Simulation summary

- PtNi4Cu4 (I4/mmm): PBEsol incompressibility 209 GPa
- LaPt2Ni3 (P6/mmm): PET-OMat-S (machine-learned potential) incompressibility 146 GPa
- ordered UMo0.5W0.5B4 (Amm2): PET-OMat-S (machine-learned potential) incompressibility 244 GPa
- ordered Sr0.5Ca1.5CuSb (P-4m2): r2SCAN incompressibility 43 GPa
- ordered Hf1.5Zr0.5Ni2GaBi (C2): PET-OMat-S (machine-learned potential) incompressibility 122 GPa
- La2FeGaC (P4/mmm): r2SCAN incompressibility 57 GPa
- MoW3Pt8 (Immm): EAM (force field) incompressibility 215 GPa
- Mo2CoRh5 (Amm2): MACE-MPA-0 (machine-learned potential) incompressibility 289 GPa
- chalcopyrite AGSe (I-42d): PBEsol incompressibility 62 GPa [experimental value: bulk modulus 54.8 GPa (chalcopyrite)]
- ordered In0.75Ga0.25Te0.625Se0.125S0.25 (Cm): MACE-MPA-0+D3(BJ) (machine-learned potential) incompressibility 23 GPa
- SrCaCdP2 (Cmc21): PBEsol incompressibility 51 GPa
- HfZrTiNi4As4 (Pm): SevenNet-0 (machine-learned potential) incompressibility 125 GPa
- BaSr3Sb2O (I4mm): r2SCAN incompressibility 40 GPa
- Sr3NiAl3Ge2 (P-62m): MACE-MPA-0 (machine-learned potential) incompressibility 46 GPa
- Fe5Co6Al (Immm): EAM (force field) incompressibility 173 GPa
- Pd7SnP2 (Fmmm): PBEsol (remark: doubtful: it relaxed to a cell whose proportions differ from the given one's by over 8%) incompressibility 182 GPa
- SrAu3Zn2 (P6/mmm): PBEsol incompressibility 95 GPa
- Ga3SiCP2N (Pm): r2SCAN incompressibility 133 GPa
- ordered Fe4NiIn0.5Ga1.5 (Pm): PET-OMat-S (machine-learned potential) incompressibility 137 GPa
- scandium niobate (C2/m): PBEsol incompressibility 164 GPa
- Sc2CF2 (P-3m1): vdW-DF3-opt1 incompressibility 79 GPa
- Sc6Ge2PTe3 (C2/m): PBEsol incompressibility 78 GPa
- ordered PdPtNi2Si1.5Ge0.5 (Pm): MACE-MPA-0 (machine-learned potential) incompressibility 172 GPa
- Hf5Fe4Ga (P4/mmm): PBEsol incompressibility 167 GPa
- Ni2AuIn (P6mm): PET-OMat-S (machine-learned potential) incompressibility 109 GPa
- CaAg3Ga3 (P21/m): SevenNet-l3i5 (machine-learned potential) incompressibility 64 GPa
- Ru3Pd3Al5Ga (Cmm2): PET-OMAD-S (machine-learned potential) incompressibility 178 GPa
- TiVMo2N4 (P-6m2): PBEsol incompressibility 351 GPa
- Zr4TaC4 (I4/m): SevenNet-0 (machine-learned potential) incompressibility 202 GPa
- zinc-blende aluminium phosphide (F-43m): optB88-vdW incompressibility 80 GPa [experimental value: bulk modulus 95 GPa]
- FePd8 (I4/mmm): PBEsol incompressibility 203 GPa
- Ti4WCo3 (P4/mmm): MACE-MPA-0 (machine-learned potential) incompressibility 173 GPa